Computed values

- GeWO₅ (Cc, No. 9): r2SCAN+rVV10 D_calc 6.19 g/cm³, energy above the convex hull of competing phases 81 meV/atom, cohesive energy 5.88 eV per atom
- chalcopyrite-type ZnSnP₂: r²SCAN D_calc 4.52 g/cm³, energy above the convex hull of competing phases -26 meV/atom, cohesive energy 3.15 eV per atom; vs experimental value: density 4.53 g/cm³ (chalcopyrite, from lattice constants)
- BiNbO4 (C2221): r²SCAN D_calc 5.62 g/cm³, energy above the convex hull of competing phases 141 meV/atom, cohesive energy 5.51 eV per atom; vs experimental value: BiNbO4 (phase not stated): density 7.297 g/cm³ (from XRD lattice parameters)
- Ta₃WMo (C2/m, No. 12): r²SCAN D_calc 16.07 g/cm³, energy above the convex hull of competing phases -2 meV/atom, cohesive energy 7.63 eV per atom, DOS at E_F 0.76 per eV per atom
- V₇Se₈ (P3̄m1, No. 164): r2SCAN+D4 D_calc 5.81 g/cm³, energy above the convex hull of competing phases 24 meV/atom, DOS at E_F 0.30 per eV per atom
- Li₅BiO (P2₁, No. 4): r²SCAN D_calc 3.98 g/cm³, energy above the convex hull of competing phases 16 meV/atom, cohesive energy 3.05 eV per atom
- MnRh₃Sb₄ (P2/m, No. 10): r2SCAN+rVV10 D_calc 8.91 g/cm³, cohesive energy 4.46 eV per atom, DOS at E_F 0.246 per eV per atom
- Cu₃FeRh₄O₉ (Cmc2₁, No. 36): r2SCAN+U D_calc 6.84 g/cm³, energy above the convex hull of competing phases 30 meV/atom
- ScGaO₂ (P2₁/m, No. 11): r²SCAN D_calc 4.14 g/cm³, cohesive energy 5.73 eV per atom
- NiSi₂O₅ (P2/c, No. 13): r2SCAN+U D_calc 3.44 g/cm³, energy above the convex hull of competing phases 48 meV/atom
- CsBiMoSe₅ (P3, No. 143): r²SCAN D_calc 4.07 g/cm³, energy above the convex hull of competing phases 184 meV/atom, cohesive energy 3.22 eV per atom
- IrSiO₄ (Cmcm, No. 63): r²SCAN D_calc 7.17 g/cm³, energy above the convex hull of competing phases 282 meV/atom, cohesive energy 5.56 eV per atom
- MgBe₆C₂N₂ (R3̄m, No. 166): r²SCAN D_calc 2.76 g/cm³, energy above the convex hull of competing phases 12 meV/atom, cohesive energy 5.18 eV per atom
- MoSi3 (Pbcm): r²SCAN D_calc 5.08 g/cm³, energy above the convex hull of competing phases 139 meV/atom, cohesive energy 5.12 eV per atom, DOS at E_F 0.23 per eV per atom
- Sc₄Mg₃Ag₃ (P4/nmm, No. 129): r²SCAN D_calc 4.58 g/cm³, energy above the convex hull of competing phases 9 meV/atom, DOS at E_F 0.72 per eV per atom
- Ag₂Zn₂O₅ (P1, No. 1): r²SCAN D_calc 5.82 g/cm³, energy above the convex hull of competing phases 42 meV/atom, cohesive energy 3.30 eV per atom, DOS at E_F 0.19 per eV per atom
- CrTiF8 (I41/a): r2SCAN+U+rVV10 D_calc 3.42 g/cm³, energy above the convex hull of competing phases 5 meV/atom
- Ag2Nb2S5 (Pnma): r²SCAN D_calc 5.45 g/cm³, energy above the convex hull of competing phases 16 meV/atom, cohesive energy 4.56 eV per atom
- Sr₅C₂Te (Cm, No. 8): r²SCAN D_calc 3.20 g/cm³, energy above the convex hull of competing phases 61 meV/atom, cohesive energy 3.83 eV per atom, DOS at E_F 0.30 per eV per atom
- CuBeGaSe3 (Cm): r²SCAN D_calc 5.20 g/cm³, energy above the convex hull of competing phases 27 meV/atom, cohesive energy 3.69 eV per atom
- FeMoCl₆ (P6̄2m, No. 189): r2SCAN+U+rVV10 D_calc 3.05 g/cm³, energy above the convex hull of competing phases 52 meV/atom
- BaTi₂O₄ (Amm2, No. 38): r2SCAN+U D_calc 5.60 g/cm³, energy above the convex hull of competing phases 30 meV/atom
- AlGe₂N₃ (Cc, No. 9): r²SCAN D_calc 4.80 g/cm³, energy above the convex hull of competing phases 245 meV/atom, cohesive energy 4.68 eV per atom
- SiNF (Pca2₁, No. 29): r²SCAN D_calc 2.82 g/cm³, energy above the convex hull of competing phases -28 meV/atom, cohesive energy 5.63 eV per atom